Calculated properties

crystal; system; functional; remark; result
amorphous SiO2 with 4.1 OH per nm²; "reaction [C5H13O2Si]* + Ru(PhEt)(Et-chd) → [C5H13O2Si]Ru(PhEt)* + Et-chd (Ru(PhEt)(Et-chd) = (1-ethyl-1,4-cyclohexadiene)(ethylbenzene)ruthenium) at a full inhibitor layer of trimethoxy(propyl)silane (bound by Si(nPr)(OMe)3 + H* → SiC5H13O2* + CH4O; 2.8 per nm²), 1.45 nm² cell, gas at 10 Pa"; transition-state theory on r2SCAN+rVV10; "not checked against measurements; crowded by its periodic images; from a constrained structure, not a true saddle; one patch of a glass that a learned potential made; the constraint may raise the top; the slab has a lower form; the true top may be higher; with estimated vibrations"; "Arrhenius activation energy of the reaction from the adsorbed state (250 °C) 2.99 eV; log10 of the prefactor of the reaction from the adsorbed state in s⁻¹ (250 °C) 13.0; log10 of the rate constant of the reaction from the adsorbed state in s⁻¹ (250 °C) -15.8"
a-Si3N4 with 4.3 NH2/nm² and 4.3 NH/nm²; "reaction [C5H7O2]* + Mo(PhEt)2 → [C5H7O2]Mo(PhEt)* + PhEt (Mo(PhEt)2 = bis(ethylbenzene)molybdenum) at a full inhibitor layer of acetylacetone (enol) (bound by Hacac + NH2* → C5H7O2* + NH3; 3.4 per nm²), 1.16 nm² slab cell, gas phase at 10 Pa"; transition-state theory on HSE06-D3(BJ)//r2SCAN+rVV10; "not checked against measurements; from a constrained structure, not a true saddle; its edge-sharing tetrahedra may be unusually reactive; one patch of a glass that a learned potential made; the products lie above the transition state; the slab has a lower form; with estimated vibrations"; "Arrhenius activation energy of the reaction from the adsorbed state (250 °C) 2.12 eV; log10 of the rate constant of the reaction from the adsorbed state in s⁻¹ (250 °C) -8.8; log10 of the reaction probability per collision (250 °C) -20.3"